Computed values

Within r2SCAN, MgPb2 in P-3m1 is found to have an energy of formation of 0.00 eV per atom.
Mo6OsGe (molybdenum osmium germanide) in #200 was studied in isotropic Eliashberg theory in r²SCAN, where its superconducting temperature by isotropic Eliashberg theory equals 13.4 K.
Ba2SnSbO6 in Fm-3m was studied in r2SCAN, where its volume equals 14.7 Å³ per atom.
Au4WO5 (gold tungsten oxide) in #79 (temperature: 600, bands: hse06, carriers: holes, doping: 19) was studied in strained cells' stresses (r²SCAN+U), where its longitudinal modulus, as AMSET was given it equals 175 GPa.
intermetallic La7Pt3 in #186 was studied in r²SCAN, from the optical spectrum, where its plasma energy of the free electrons equals 1.78 eV.
Within r²SCAN, for the best-conducting or the mean polarisation, Y4AsTe3 in #221 is found to have an energy of the lowest plasmon for the best-conducting or the mean polarisation of 1.80 eV.
The (10-12) surface of Rb2TeO3 in P-3 was studied in r2SCAN, where its surface energy equals 0.27 J/m².
Co7As (cobalt arsenide) in #225 was studied in r2SCAN, where its density equals 9.02 g/cm³, its energy above competing phases equals 143 meV/atom, its cohesive energy equals 4.40 eV/atom and its states at Fermi level equals 0.65 per eV per atom.
In3Ga9O17 (indium gallium oxide) in #194 was studied in r²SCAN+rVV10, where its calculated Kane energy of the transition across the least direct gap equals 1.54 eV.
Within r2SCAN, the (100) surface plane of B1 aluminum nitride is found to have an ionization potential of 4.86 eV. Experimentally, AlN (P63mc) has an ionisation energy of 9.5 eV (air-exposed epitaxial film, unchanged after sputter and anneal, synchrotron ARUPS).
Within r²SCAN+rVV10, Be2(NH3)B4N4F4 in #146 is found to have a density of 1.96 g/cm³, an energy above competing phases of 16 meV/atom and a cohesive energy of 5.61 eV/atom.
Within r2SCAN, YAsO3 in #14 is found to have a shear modulus of 54 GPa and a Young's modulus of 138 GPa.